| Compound | System | Functional | Remark | E_B, positive when bound, relative to interstitial F 5.1 Å deep in amorphous InGaZnO4, E_F = E_VBM of amorphous InGaZnO4 [eV] | Binding energy relative to interstitial F 5.1 Å into amorphous InGaZnO4, bound positive, midgap Fermi level of amorphous InGaZnO4 [eV] | Binding energy of F relative to interstitial F at 5.1 Å into the amorphous InGaZnO4, positive for bound, E_F at the a-InGaZnO4 CBM [eV] |
|---|---|---|---|---|---|---|
| oxygen vacancy with incorporated fluorine near the interface between amorphous SiO2 and the amorphous InGaZnO4 beneath it | 6.4 Å into the amorphous InGaZnO4 from interface 1 | HSE06 | one site in one model; a nearby site is lower; a lower state of another sort isn't counted; a lower structure may be missing; not checked against measurements | -0.85 | 1.77 | 2.18 |